First-principles data

PBEsol predicts that Mg3Cd2O5 (Immm) has a V/N of 10.9 A^3/atom.
PBEsol gives PdSeS (Pca2_1) (+2.25% shear strain between [010] and [001]) an average nearest-neighbour interatomic distance of 2.278 angstrom, a minimum distance from Pd to its nearest neighbors of 2.327 angstrom and a longest Pd–neighbour distance in the first coordination sphere of 2.448 angstrom.
PBE predicts that TiNbVN3 (Imm2) has a total magnetic moment per atom of 0.11 μB per atom.
mBJ predicts that Pb2ZrTiO6 (PZT 50/50) (I4mm) has a computed band gap of 2.83 eV.
PBE gives a sheet of Hf2PtS5Se (remark: doubtful) an EA of 4.83 eV.
PET-MAD-S 1.6 (machine-learned potential) predicts that Pd4SiGe3 (Pm) (at 10 GPa) has a V/N of 14.8 A^3/atom.
PBEsol predicts that Ti3PdSi4 (Pm) (+1% biaxial strain in the (001) plane) has a computed band gap of 0.00 eV.
PET-OMAD-S (machine-learned potential) predicts that Y2Sc2GaN5 (R3m) has an elastic tensor component C44 of 87.97 GPa, a Poisson's ratio from the Hill-averaged bulk and shear moduli of 0.285, a polycrystalline longitudinal elastic wave velocity v_l of 7.407 km s⁻¹, a polycrystalline transverse sound velocity of 4.061 km s⁻¹ and a Debye temperature from elastic constants of 588.5 K.
PET-MAD-S 1.6 (machine-learned potential) gives CsAsTe2 (P4/mbm) a modulus of rigidity (Hill average) of 7.32 GPa, an aggregate Young's modulus Y (VRH) of 19.15 GPa, an elastic tensor component C11 of 19.16 GPa, an elastic tensor component C12 of 14.83 GPa, an elastic tensor component C13 of 7.85 GPa and an elastic tensor component C33 of 58.95 GPa.
WC gives CoCu (P-6m2) (+0.8% biaxial strain in the (10-10) plane) an electronic DOS in a window of about ±0.2 eV centered on the Fermi energy of 1.017 states/eV per atom, a Fermi-surface average of v_F of 3.207 10⁵ m/s, a spin polarization near the Fermi level of -65.72 % and a maximum atom-resolved spin moment of 1.647 μ_B.
PET-MAD-S 1.6 (machine-learned potential) predicts that a 2D form of GeSb2Te4 (GST124) (+0.75% biaxial strain in its plane) has an elastic strain energy of 0.689 meV/atom and a mean normal membrane stress (tension positive) of 0.650 N/m.
PBE+rVV10L gives SnWSe4 (P-6m2) (remark: doubtful: it includes the strain energy of another functional's geometry) a formation energy from the elements of -0.21 eV atom⁻¹.
PBE+U gives SrFe2Ge2O7 (Cmcm) a V/N of 15.5 A^3/atom.
PBE gives K3CoF6 (potassium hexafluorocobaltate(III)) (Fm-3m) (+1.5% biaxial strain in the (001) plane) a total magnetic moment per atom of 0.40 μB per atom.
rVV10 gives SnGe4SeTe4 (R3m) (-2.4% biaxial strain in the (0001) plane) (remark: doubtful) an electron effective mass of 0.22 m_e.
LDA gives ZrTe2 (zirconium ditelluride) (P-3m1) (+3% biaxial strain in the (0001) plane) an electronic DOS in a window of about ±0.2 eV centered on the Fermi energy of 0.281 states/eV per atom, a Fermi-surface average of v_F of 4.384 10⁵ m/s, an elastic strain energy of 13.90 meV/atom and an average in-plane stress (tensile positive) of 2.545 GPa.
PBE predicts that CsGaOSe (Pmm2) (at 1 GPa) has an electronic DOS in a window of about ±0.2 eV centered on the Fermi energy of 0.191 states/eV per atom and a Fermi-surface average of v_F of 3.341 10⁵ m/s.
vdW-DF-cx predicts that PbSnSSe (R3m) has a V/N of 26.9 A^3/atom.
MACE-MPA-0 (machine-learned potential) gives ScGaAl2S6 (R3) a modulus of rigidity (Hill average) of 35.55 GPa, an aggregate Young's modulus Y (VRH) of 94.34 GPa, an elastic tensor component C11 of 145.6 GPa, an elastic tensor component C12 of 75.03 GPa, an elastic tensor component C13 of 57.32 GPa and an elastic tensor component C33 of 147.6 GPa.
MACE-MPA-0 (machine-learned potential) gives FeMoSi2 (P2_1) (+2% biaxial strain in the (001) plane) an elastic strain energy of 8.971 meV/atom and an average in-plane stress (tensile positive) of 5.372 GPa.
PBEsol predicts that MgZnSi2N4 (Pc) (+2.4% uniaxial strain along [010]) has a harmonic average of the effective mass of holes over crystal directions of 1.124 m_e, an elastic strain energy of 4.891 meV/atom and a tension-positive uniaxial stress of 6.609 GPa.
PBEsol gives Al5PAs4 (R3m) a computed E_g^dir of 1.972 eV.
LDA predicts that AuIn2 (Fm-3m) has an electronic DOS in a window of about ±0.2 eV centered on the Fermi energy of 0.336 states/eV per atom and a Fermi-surface average of v_F of 11.61 10⁵ m/s.
PBE predicts that LiCuBr2 (P4/mmm) has a formation energy from the elements of -0.87 eV atom⁻¹.
MACE-MPA-0 (machine-learned potential) predicts that NaLiTa2O6 (R3) (remark: without LO-TO splitting) has a maximum zone-center phonon frequency (no LO-TO splitting) of 917 cm-1.
MACE-MPA-0 (machine-learned potential) predicts that Si2CGe (R3m) (+0.5% uniaxial strain along [0001]) (remark: doubtful: it relaxed to a cell whose proportions differ from the given one's by over 8%) has a V/N of 14.8 A^3/atom.
PBE gives ZnTe (P63mc) (+0.75% uniaxial strain along [11-20]) a harmonic average of the effective mass of holes over crystal directions of 0.211 m_e, an elastic strain energy of 0.251 meV/atom and a tension-positive uniaxial stress of 0.344 GPa. Measurements on unstrained ZnTe (zinc blende, F-43m) find a hole mass of 0.6 m_e (single value).
AM05 gives Ti2PtNiSi2 (P2_1/m) (+3.38% shear strain between [100] and [010]) a computed band gap of 0.00 eV.
r²SCAN gives HfTi3Si4 (Pm) (+1.2% uniaxial strain along [001]) an electronic DOS in a window of about ±0.2 eV centered on the Fermi energy of 0.261 states/eV per atom.
PBEsol predicts that ThLa (Pm-3m) has an electronic DOS in a window of about ±0.2 eV centered on the Fermi energy of 2.082 states/eV per atom and a Fermi-surface average of v_F of 3.572 10⁵ m/s.
r²SCAN gives cubic strontium fluoride (+1% biaxial strain in the (110) plane) a computed band gap of 7.52 eV.
vdW-DF-C09 gives WSnS3Se (P3m1) (+2% biaxial strain in the (0001) plane, other dimensions held) an electronic DOS in a window of about ±0.2 eV centered on the Fermi energy of 0.264 states/eV per atom.